Calculated properties

Hole carriers in monoclinic barium zinc arsenide (Ba3Zn2As4) (C2/m, No. 12) was studied in r2SCAN+SOC (remark: The undoped crystal's own electrons and holes change the coefficient by 10 μV/K or more up to 10²⁰ per cm³ at 300 K, up to 10²⁰ at 600 K and up to 10²⁰ at 900 K, and the second set's often at heavier doping and lower temperature too. Those values, of which some even have their sign reversed, hang on the overlap, and on giving electrons and holes the same relaxation time. r2SCAN can close a real gap. HSE06 gives these bands no gap), where its highest power factor normalised by the relaxation time at 300 K equals 2.7 ×10¹⁰ W/(m K² s), its highest power factor normalised by the relaxation time at 600 K equals 2.5 ×10¹⁰ W/(m K² s) and its highest power factor normalised by the relaxation time at 900 K equals 3.2 ×10¹⁰ W/(m K² s).